First-principles data

- CaLaMgZn in F-43m: DFT-r2SCAN Bader volume averaged over Ca sites 16.3 Å3, Bader volume averaged over La sites 30.6 Å3, Bader volume averaged over Mg sites 30.0 Å3, Bader volume averaged over Zn sites 35.9 Å3
- Cu2Ti3O8 in C2/m: DFT-r2SCAN Bader volume averaged over Cu sites 9.9 Å3, Bader volume averaged over Ti sites 6.8 Å3, Bader volume averaged over O sites 12.6 Å3
- Sc8Si3AsTe4 in R-3m: DFT-r2SCAN Bader volume averaged over Sc sites 11.9 Å3, Bader volume averaged over Si sites 31.8 Å3, Bader volume averaged over As sites 31.5 Å3, Bader volume averaged over Te sites 36.9 Å3
- Ti6Fe5 in Immm: DFT-r2SCAN Bader volume averaged over Ti sites 10.4 Å3, Bader volume averaged over Fe sites 17.3 Å3
- Ba6Si2Bi in Immm: DFT-r2SCAN Bader volume averaged over Ba sites 37.1 Å3, Bader volume averaged over Si sites 39.6 Å3, Bader volume averaged over Bi sites 67.7 Å3
- BaNb3O7N in Cm: DFT-r2SCAN Bader volume averaged over Ba sites 26.1 Å3, Bader volume averaged over Nb sites 9.8 Å3, Bader volume averaged over O sites 14.9 Å3, Bader volume averaged over N sites 18.8 Å3
- Ba3Pt8Zn in R3m: DFT-r2SCAN Bader volume averaged over Ba sites 21.3 Å3, Bader volume averaged over Pt sites 20.4 Å3, Bader volume averaged over Zn sites 16.3 Å3
- CaLa2O4 in Pnma: DFT-r2SCAN Bader volume averaged over Ca sites 12.9 Å3, Bader volume averaged over La sites 18.5 Å3, Bader volume averaged over O sites 15.3 Å3
- AuGeF6 in P-1: r²SCAN+rVV10 Bader volume averaged over Au sites 18.5 Å3, Bader volume averaged over Ge sites 5.5 Å3, Bader volume averaged over F sites 13.1 Å3
- SrZnBi2 in I4/mmm: r²SCAN+rVV10 Bader volume averaged over Sr sites 20.6 Å3, Bader volume averaged over Zn sites 18.6 Å3, Bader volume averaged over Bi sites 38.9 Å3
- CaYRh2 in Fm-3m: DFT-r2SCAN Bader volume averaged over Ca sites 12.1 Å3, Bader volume averaged over Y sites 14.8 Å3, Bader volume averaged over Rh sites 25.7 Å3
- BiWO4 in Cmcm: r²SCAN+U Bader volume averaged over Bi sites 19.4 Å3, Bader volume averaged over W sites 9.7 Å3, Bader volume averaged over O sites 13.3 Å3
- In3Sb5O12 in I-43m: DFT-r2SCAN Bader volume averaged over In sites 11.9 Å3, Bader volume averaged over Sb sites 20.8 Å3, Bader volume averaged over O sites 13.1 Å3
- La3CoIn in P1: DFT-r2SCAN Bader volume averaged over La sites 29.1 Å3, Bader volume averaged over Co sites 19.9 Å3, Bader volume averaged over In sites 37.1 Å3
- YAu2Al3 in P6/mmm: DFT-r2SCAN Bader volume averaged over Y sites 16.5 Å3, Bader volume averaged over Au sites 29.3 Å3, Bader volume averaged over Al sites 12.1 Å3
- CsBiVI6 in P312: r²SCAN+U+rVV10 Bader volume averaged over Cs sites 40.7 Å3, Bader volume averaged over Bi sites 24.4 Å3, Bader volume averaged over V sites 13.6 Å3, Bader volume averaged over I sites 50.9 Å3
- AgGa5Sn in P4/mmm: DFT-r2SCAN Bader volume averaged over Ag sites 18.6 Å3, Bader volume averaged over Ga sites 18.8 Å3, Bader volume averaged over Sn sites 27.3 Å3
- BaLaF5 in C2/c: DFT-r2SCAN Bader volume averaged over Ba sites 23.8 Å3, Bader volume averaged over La sites 17.4 Å3, Bader volume averaged over F sites 14.9 Å3
- zircon-type cerium(IV) silicate: DFT-r2SCAN Bader volume averaged over Ce sites 14.7 Å3, Bader volume averaged over Si sites 2.9 Å3, Bader volume averaged over O sites 14.7 Å3
- K3Au2 in Immm: DFT-r2SCAN Bader volume averaged over K sites 24.7 Å3, Bader volume averaged over Au sites 49.5 Å3
- MgAg6Zn12 in R-3m: DFT-r2SCAN Bader volume averaged over Mg sites 5.7 Å3, Bader volume averaged over Ag sites 19.2 Å3, Bader volume averaged over Zn sites 14.7 Å3
- PbZn2F6 in P-31m: DFT-r2SCAN Bader volume averaged over Pb sites 22.3 Å3, Bader volume averaged over Zn sites 8.6 Å3, Bader volume averaged over F sites 15.0 Å3
- lanthanum disilicide (LaSi2) in P6/mmm: DFT-r2SCAN Bader volume averaged over La sites 22.5 Å3, Bader volume averaged over Si sites 21.3 Å3
- FeSb2O6 in P42/mnm: r²SCAN+U Bader volume averaged over Fe sites 9.1 Å3, Bader volume averaged over Sb sites 9.1 Å3, Bader volume averaged over O sites 12.6 Å3
- C13H10CdCl2N6 in P-1: r²SCAN+rVV10 Bader volume averaged over Cd sites 18.4 Å3, Bader volume averaged over C sites 9.4 Å3, Bader volume averaged over N sites 14.9 Å3, Bader volume averaged over H sites 5.7 Å3, Bader volume averaged over Cl sites 35.5 Å3
- PtAsSe4 in C2/m: r²SCAN+rVV10 Bader volume averaged over Pt sites 17.4 Å3, Bader volume averaged over As sites 15.8 Å3, Bader volume averaged over Se sites 25.0 Å3
- K3EuSi3O8(OH)2 in Pnma: DFT-r2SCAN Bader volume averaged over K sites 20.3 Å3, Bader volume averaged over Eu sites 15.4 Å3, Bader volume averaged over H sites 1.5 Å3, Bader volume averaged over Si sites 2.8 Å3, Bader volume averaged over O sites 17.9 Å3
- Fe2IrSi in F-43m: DFT-r2SCAN Bader volume averaged over Fe sites 10.0 Å3, Bader volume averaged over Ir sites 18.4 Å3, Bader volume averaged over Si sites 10.3 Å3
- Y6AsN2S2 in C2/m: DFT-r2SCAN Bader volume averaged over Y sites 17.6 Å3, Bader volume averaged over As sites 30.9 Å3, Bader volume averaged over N sites 18.0 Å3, Bader volume averaged over S sites 26.1 Å3
- Sr2ZnSn2 in C2/m: DFT-r2SCAN Bader volume averaged over Sr sites 21.7 Å3, Bader volume averaged over Zn sites 23.0 Å3, Bader volume averaged over Sn sites 41.1 Å3
- La2IrPdAu in P4/nmm: DFT-r2SCAN Bader volume averaged over La sites 21.7 Å3, Bader volume averaged over Ir sites 32.8 Å3, Bader volume averaged over Pd sites 18.7 Å3, Bader volume averaged over Au sites 26.4 Å3
- HgGeSe in C2/m: r²SCAN+rVV10 Bader volume averaged over Hg sites 31.1 Å3, Bader volume averaged over Ge sites 20.0 Å3, Bader volume averaged over Se sites 29.5 Å3